Calculated properties

Q: What does r2SCAN on r2SCAN+rVV10 geometries give for the reaction Si-Si + HBr → Si-Br + H-Si of one molecule with one Si-Si bond in hydrogenated a-Si containing 10 atomic percent hydrogen (represented by H12Si108) (minimum from a search over such bonds) (remark: barely checked against measurements; a learned potential made the glass; some cells of the glass have a lower form; probably about 0.2 eV too low, to judge by coupled cluster on molecules; the molecule may have easier ways to react; the attacked bond doesn't fully break)?
A: The reaction barrier measured from the free molecule and the empty glass is 0.22 eV.

Task: estimate the PBE0-D3(BJ) on r2SCAN+rVV10 geometries result for the reaction In-O + H2 → In-H + H-O of one molecule with one In-O bond in amorphous phase of In2O3 (site: one bond selected for low TS energy, length: 2.13 Å, attacked In neighbours: 5 O, leaving O neighbours: 4 In, angles to the bond at O: 102°, 112°, 141°) (remark: barely checked against measurements; a learned potential made the glass; other bonds change too; probably about 0.2 eV too low, to judge by coupled cluster on molecules; the search is unsure in glasses with a metal; reducing the cations instead may be far more favourable; includes a lasting rearrangement of the glass).
Answer: reaction barrier measured from the free molecule and the empty glass 0.59 eV

Task: estimate the r2SCAN on r2SCAN+rVV10 geometries result for the reaction Si-O + HCl → Si-Cl + H-O of one molecule with one Si-O bond in amorphous phase of Si4O5N2 (attack at the Si of one SiO3N1 unit, 1.63 Å bond picked for low saddle-point energy, leaving O shared by 2 Si with a bridging angle of 131°) (remark: barely checked against measurements; a learned potential made the glass; probably about 0.2 eV too low, to judge by coupled cluster on molecules; the attacked bond doesn't fully break).
Answer: reaction barrier measured from the free molecule and the empty glass 0.77 eV and energy barrier relative to the most stable pre-reaction complex at the bond 0.93 eV

Task: estimate the rev-vdW-DF2 on r2SCAN+rVV10 geometries result for the reaction Si-CH3 + H2S → Si-SH + CH4 of one molecule with one Si-CH3 bond in porous carbon-doped oxide (SiCOH) with a methyl-to-silicon ratio of 2:3 (Si27C18O45H54 supercell) (attack at the Si of one SiO3C1 unit, 1.84 Å bond taken as typical, leaving C attached to 3 H and 1 Si at 110°, 111° and 111° to this bond) (remark: barely checked against measurements; the glass is a bond-switching model; probably about 0.2 eV too low, to judge by coupled cluster on molecules).
Answer: reaction barrier measured from the free molecule and the empty glass 2.18 eV and energy barrier relative to the most stable pre-reaction complex at the bond 2.54 eV

Task: estimate the PBE0-D3(BJ) on r2SCAN+rVV10 geometries result for the reaction Si-O + CH3OH → Si-OCH3 + H-O of one molecule with one Si-O bond in amorphous La2Si2O7 (lowest found in a search over such bonds) (remark: barely checked against measurements; a learned potential made the glass; probably about 0.2 eV too low, to judge by coupled cluster on molecules; the search is unsure in glasses with a metal; the molecule may have easier ways to react).
Answer: reaction barrier measured from the free molecule and the empty glass 0.08 eV

Q: What does r2SCAN+rVV10 give for the reaction GeH4(g) → GeH3* + H* (dissociative adsorption; GeH3 goes to the In rest atom and H to the In adatom) at an adatom and the nearest rest atom (bare In and bare In) on clean InN(0001)-2×2 with In adatoms (1.30 nm² cell) (remark: this method missed its lab check on barriers; the path was followed in a higher electronic state)?
A: The ETS − E(separated reactants) is 0.17 eV.

Q: What does PBE0-D3(BJ) on r2SCAN+rVV10 geometries give for the reaction Si-N + CH3OH → Si-OCH3 + H-N of one molecule with one Si-N bond in SiBCN glass (H atomic fraction 8%, model stoichiometry Si28B24N54C8H10) (bond selected as typical, Si–N distance 1.75 Å, first shell of 4 N for the attacked Si and 3 Si for the leaving N, Si–N–Si angles involving the bond 99°, 125°) (remark: barely checked against measurements; the glass is a bond-switching model; other bonds change too; this glass's gap and easiest reactions may be those of defects; probably about 0.2 eV too low, to judge by coupled cluster on molecules; the attacked bond doesn't fully break)?
A: The reaction barrier measured from the free molecule and the empty glass is 2.96 eV and the energy barrier relative to the most stable pre-reaction complex at the bond is 3.87 eV.

Task: estimate the rev-vdW-DF2 on r2SCAN+rVV10 geometries result for the reaction Nb-O + H2 → Nb-H + H-O of one molecule with one Nb-O bond in amorphous phase of Nb2O5 (average of 3 typical bonds) (remark: barely checked against measurements; a learned potential made the glass; probably about 0.2 eV too low, to judge by coupled cluster on molecules; the search is unsure in glasses with a metal; reducing the cations instead may be far more favourable; at some sites the attacked bond doesn't fully break; at some sites a higher saddle may lie on the way).
Answer: reaction barrier measured from the free molecule and the empty glass 1.77 eV

Task: estimate the r2SCAN+rVV10 result for the etch step Cl(g) → Cl (on its neighbour Si), with the surface's Si-Si parted (the first reaction of Cl• near the C-Si back bond of (*Si)2CCl2; once the site has reacted with 1 Cl2; C in place of the reacting Si atom) on Si(100)-(2×1) surface with every surface dimer terminated by one Cl per atom (1.18 nm² surface cell) (remark: this method missed its lab check on barriers; a lower path may exist; another bond may react more easily; includes the strain of a crowded layer; its electronic state is in doubt; semilocal DFT tends to lower or remove radicals' barriers; the etchant has already bound at the start; the path was followed in a higher electronic state; the saddle may be that of another motion; without the halogen atom's spin-orbit coupling).
Answer: ETS − E_separated reactants -0.24 eV

Task: estimate the rev-vdW-DF2//r2SCAN+rVV10 result for the etch step (*O)SiCl3 + HCl(g) + H2O(g) → *OH + H2O(g) + SiCl4(g) (HCl breaking the last Si-O back bond, with H2O as the proton's relay; once the site has reacted with 2 HCl) on (101) surface of α-cristobalite SiO2 with a single-silanol density of 4.9 nm⁻² (1.63 nm² surface cell) (remark: r2SCAN+rVV10 missed its lab check on barriers; a higher saddle may lie on the way; the saddle covers only a later part of the step; the saddle covers only part of the step).
Answer: energy of the transition state with respect to the infinitely separated reactants 0.70 eV and activation energy of the reverse reaction starting from the adsorbed products 1.27 eV

Task: estimate the ωB97M-V//r2SCAN+rVV10 result for the reaction (O)2Ti(NMe2)2* + H2O → (O)2Ti(NMe2)(OH)* + HNMe2 (co-reactant's ligand exchange; following O-H* + Ti(NMe2)4 → O-Ti(NMe2)3* + HNMe2 and then O-H* + O-Ti(NMe2)3* → (O)2Ti(NMe2)2* + HNMe2; the grafted Ti is bonded to two O of the surface) on hydroxylated anatase TiO2(001) surface with a terminal OH density of 4.7 nm⁻² (1.28 nm² surface cell) (remark: r2SCAN+rVV10 missed its lab check on barriers; the starting fragment isn't quite the equation's).
Answer: ETS − E(separated reactants) -0.06 eV, reverse reaction barrier relative to the adsorbed product state 1.19 eV and overall kinetic barrier for reaction and desorption (largest cumulative climb between any state and a later one) 0.99 eV

Q: What does rev-vdW-DF2 on r2SCAN+rVV10 geometries give for the reaction Ge-Ge + HF → Ge-F + H-Ge of one molecule with one Ge-Ge bond in amorphous phase of GeSe (minimum from a search over such bonds) (remark: barely checked against measurements; a learned potential made the glass; probably about 0.2 eV too low, to judge by coupled cluster on molecules)?
A: The reaction barrier measured from the free molecule and the empty glass is 0.41 eV.

Task: estimate the PBE0-D3(BJ) on r2SCAN+rVV10 geometries result for the reaction Ga-O + H2O → Ga-OH + H-O of one molecule with one Ga-O bond in amorphous InGaZnO4 (at one 1.84 Å bond picked as typical, with the attacked Ga bonded to 4 O, and the leaving O to 2 Ga and 1 Zn at angles of 118° and 122° to the bond) (remark: barely checked against measurements; a learned potential made the glass; other bonds change too; probably about 0.2 eV too low, to judge by coupled cluster on molecules; the search is unsure in glasses with a metal; the attacked bond doesn't fully break; includes a lasting rearrangement of the glass).
Answer: reaction barrier measured from the free molecule and the empty glass 1.60 eV

Q: What does rev-vdW-DF2 on r2SCAN+rVV10 geometries give for the reaction Si-O + H2O → Si-OH + H-O of one molecule with one Si-O bond in amorphous phase of TiSi2O6 (single reaction site chosen for low E_product, 1.64 Å bond, first shell of attacked Si: 4 O, of leaving O: 1 Si and 1 Ti, θ(Si–O–Ti) = 140°) (remark: barely checked against measurements; a learned potential made the glass; probably about 0.2 eV too low, to judge by coupled cluster on molecules; the search is unsure in glasses with a metal)?
A: The reaction barrier measured from the free molecule and the empty glass is 0.19 eV.

Task: estimate the PBE0-D3(BJ) on r2SCAN+rVV10 geometries result for the reaction Si-Si + HCl → Si-Cl + H-Si of one molecule with one Si-Si bond in silicon-rich a-SiN:H ([H] = 13 at.%, cell composition Si52N56H16) (at one 2.43 Å bond picked for a low transition state, with the attacked Si bonded to 1 H, 2 N and 1 Si, and the leaving Si to 3 N and 1 Si at angles of 91°, 98° and 145° to the bond) (remark: barely checked against measurements; the glass is a bond-switching model; probably about 0.2 eV too low, to judge by coupled cluster on molecules).
Answer: reaction barrier measured from the free molecule and the empty glass 0.78 eV and energy barrier relative to the most stable pre-reaction complex at the bond 1.28 eV

Task: estimate the r2SCAN+rVV10 result for the reaction P-O + HBr → P-Br + H-O of one molecule with one P-O bond in phosphosilicate glass (P/Si molar ratio 0.125, simulated as Si32P4O74) (at a single typical bond 1.54 Å long, where the attacked phosphorus has 4 P–O bonds and the leaving oxygen has 1 O–P and 1 O–Si bonds 157° apart) (remark: barely checked against measurements; the glass is a bond-switching model; probably about 0.2 eV too low, to judge by coupled cluster on molecules).
Answer: reaction barrier measured from the free molecule and the empty glass 2.06 eV and energy barrier relative to the most stable pre-reaction complex at the bond 2.49 eV